Simulation summary

[scalar-relativistic r2SCAN] isolated system of one neutral strontium atom and one neutral osmium atom, most stable electronic state found within the spin-unrestricted approach: N_α − N_β at R = 0.35 Å = 2, N_α − N_β at R = 0.4 Å = 2, N_α − N_β at R = 0.45 Å = 0.00, N_α − N_β at R = 0.5 Å = 0.00, N_α − N_β at R = 0.6 Å = 0.00, N_α − N_β at R = 0.7 Å = 0.00
[HSE06 hybrid DFT] diamond (carbon), C vacancy paired with a N substitutional (V_C–N_C), charge -2, spin 1/2, about Cs symmetry, nucleus: C with 3 C at 1.48 to 1.51 Å, with the most spin, mean of 2 alike: principal ¹³C hyperfine coupling constant of smallest magnitude = 185 MHz, ¹³C hyperfine principal value A_2 (intermediate in magnitude) = 185 MHz, principal ¹³C hyperfine coupling constant of largest magnitude = 310 MHz, core spin-polarisation contribution to the ¹³C Fermi contact term = -45.9 MHz
[ωB97M-V/SMD//B3LYP-D4] first intermediate in the aqueous cleavage of the Si-N bond of Si(NH2)3-N(SiH3)2 (a cluster model of silicon nitride) by water, 3 further explicit waters, in pure water, associative path; at this point: adduct: Wiberg index of the scissile Si–N bond to the leaving group = 0.65, IAO atomic charge at the Si centre = 1.71 e, partial charge on the leaving nitrogen from intrinsic atomic orbital analysis = -1.33 e, WBI(Si–O, new bond) = 0.59
[ωB97X-D3(BJ)] gaseous GaMe2(NEt2)⁺, doublet, cation of: (diethylamido)dimethylgallium: ZPVE = 5.732 eV
[LC-ωPBE-D3(BJ)/SMD//B3LYP-D4] aqueous reaction H3PO4 + Y(OH)2(OYF(OH)(H2O))(H2O) → YF(OH)(OP(O)(OH)2)(H2O) + Y(OH)3(H2O), 1 mol dm⁻³ in pure water, undissociated forms, no explicit solvent (remark: checked against only a few measurements): reaction free energy at 25 °C = -36.4 kJ mol⁻¹
[HSE06-D3(BJ)//r2SCAN+rVV10] methyl-terminated amorphous SiO2 with residual OH (2.8 Si-CH3 and 1.4 OH per nm²), a model of SiOCH, N,N-dimethylaniline adsorbed, surface cell area 1.45 nm² (remark: not checked against measurements; one patch of a glass that a learned potential made; the slab may have a lower form): molecular adsorption energy (negative if bound) = -0.98 eV
[ωB97M-V/SMD//B3LYP-D4] aqueous Si-O scission with the HF/H3O⁺ pair as the etchant (Si(OSiH3)2(OH)-OSiH3 cluster for SiO2), explicit solvation by 3 extra waters, 1 molar etchant in preassociated form, associative channel (remark: this method missed its lab check; in ωB97M-V/SMD it lies below a neighboring minimum, so is no barrier from that side): ΔG‡ for Si-O bond cleavage via TS3 measured from the separated reactants at 25 °C = 35.1 kJ mol⁻¹
[r2SCAN meta-GGA] beta-silicon nitride, interstitial Au (Au_i), charge +1, atom: Au with 9 N at 2.37 to 2.86 Å and 3 Si at 2.74 Å, part of the defect: ground-state partial charge on gold from Bader analysis = 0.30 e
[r2SCAN + a Boltzmann size-effect model] fcc iridium [Fm-3m], single-crystalline, (001) top surface, in-plane current with I ⟂ [110], specularity parameter p = 0 at all surfaces: thin-film resistivity at 295 K and 5 nm thickness = 8.36 micro-ohm cm, thin-film resistivity at 295 K and 10 nm thickness = 6.59 micro-ohm cm, thin-film resistivity at 295 K and 20 nm thickness = 5.60 micro-ohm cm
[HSE06 on r2SCAN+rVV10 geometries] 180° domain wall on the (11-20) plane in wurtzite CuI, inversion domain wall, armchair type (remark: not checked against measurements; small changes of the gap are unreliable): computed bandgap energy (of a single domain, on the supercell's k-mesh) = 2.63 eV, computed bandgap energy (with the walls, on the supercell's k-mesh) = 2.58 eV, E_VBM − E_VBM(single domain) = -0.04 eV, conduction band minimum relative to that of a single domain = -0.10 eV
[HSE06 hybrid DFT] wurtzite-structure ZnO with 50% of its cation sites occupied by Mg, stress-free, Zn24Mg24O48 SQS supercell, one configuration, monodomain (remark: not checked against measurements): 33 component of the piezoelectric stress tensor e = 1.41 C m⁻², 31 component of the piezoelectric stress tensor e = -0.60 C m⁻², 15 component of the piezoelectric stress tensor e = -0.42 C m⁻², effective piezoelectric stress coefficient e31,f of a clamped film = -1.35 C m⁻²
[r2SCAN with a full core hole] amorphous In-Ga-Zn-O (In:Ga:Zn = 3:1:1), O atom (neighbours Zn at 1.98 Å (which has 5 O), Zn at 2.05 Å (5 O), In at 2.08 Å (5 O), In at 2.46 Å (6 O)), quenched sample no. 1, free of defects, convolved with a 1 eV broadening function, energies calibrated on the observed peak of ZnO (remark: not checked against measurements; a learned potential made the glass): O K-edge XAS peak cross-section (1st of 3 peaks) = 1.04 Mb, σ_abs at O K-edge peak 2 of 3 = 0.58 Mb, O K-edge XANES peak cross-section (peak 3 of 3) = 0.41 Mb
[r2SCAN+rVV10] a single Ru adatom on V(110) (remark: this method missed its lab check on barriers; the slab's magnetism may be an artefact): lowest-barrier direction's hop activation energy = 0.346 eV
[rev-vdW-DF2] the reaction MoCl2* + H* → MoCl* + HCl* on Si-terminated hexagonal MoSi2(10-11) (remark: this method missed its lab check; a bond is so stretched that an adsorbate may be little more than its pieces; the saddle is only one stage's, and another may be higher; the path may not begin at the reactant's pose; DFT didn't follow the whole path): activation energy E_a (reference: reactants adsorbed separately) = 1.23 eV
[ωB97M-V//PBE0-D3(BJ)] gas-phase reaction IrHF5 → IrF4 + HF (remark: not checked against measurements; a lower saddle may have been missed): ΔH‡ (298 K), one step = 66.8 kJ mol⁻¹, G_TS − G_reactants at 298 K and 1 bar, single step = 63 kJ mol⁻¹, G_TS − G_reactants at 500 K and 1 bar, single step = 61 kJ mol⁻¹, G_TS − G_reactants at 700 K and 1 bar, single step = 58 kJ mol⁻¹
[r2SCAN meta-GGA] reduced-density amorphous InGaZnO4 (ρ = 5.24 g cm⁻³), O atom (bonded to 2 In and 1 Zn; 2.88 Å from the defect) at interstitial H (charge -1; as a hydroxyl; nearest metals Zn at 2.7 Å, In at 2.7 Å, Ga at 3.0 Å, Ga at 3.1 Å and In at 3.2 Å) (remark: such values missed their lab check; a learned potential made the glass; metals trap two of the electrons, and in HSE06 such forms are almost never as stable as charge +1; includes a lasting rearrangement of the glass): ¹⁷O C_Q = 5.60 MHz, electric field gradient asymmetry parameter = 0.60